Computed values

elementary step CCHCHCHCHC* + O* → CCHCHCHCC* + OH* on Ir(100) by rev-vdW-DF2 -> C-H distance in the transition state (breaking bond) 1.31 Å, H-O distance in the transition state (forming bond) 1.38 Å, magnitude of the transition state's imaginary frequency (rigid slab) 1299 cm-1, net Bader charge on the adsorbate in the transition state -1.34 e, zero-point correction to the forward barrier -0.10 eV
reaction Ru(C6H6)(chd)* → Ru(cyclo[CH2CHCHCHCHCH])(C6H6)* + H* on Ru(10-15) precovered with 5.9 O per nm², 1.69 nm² cell, chd: 1,3-cyclohexadiene by rev-vdW-DF2 (remark: the barrier may be far too high, as the path may not begin at the reactant's lowest pose; the layer rearranges into a higher form than its reference, and a lower one may exist; the search may have missed a lower arrangement of the layer; the barrier may be too low, as DFT didn't follow the whole path) -> C-H distance in the transition state (breaking bond) 1.53 Å, magnitude of the transition state's imaginary frequency (rigid slab) 701 cm-1, net Bader charge on the adsorbate in the transition state -0.03 e, zero-point correction to the forward barrier -0.17 eV
reaction Rh(cod)(Cp)* → Rh(cyclo[CCHCHCHCH])(cod)* + H* on Rh(211) precovered with 1.1 (Cp) per nm², 1.78 nm² cell, cod: 1,5-cyclooctadiene by rev-vdW-DF2 -> C-H distance in the transition state (breaking bond) 1.56 Å, magnitude of the transition state's imaginary frequency (rigid slab) 798 cm-1, net Bader charge on the adsorbate in the transition state -0.44 e, zero-point correction to the forward barrier -0.17 eV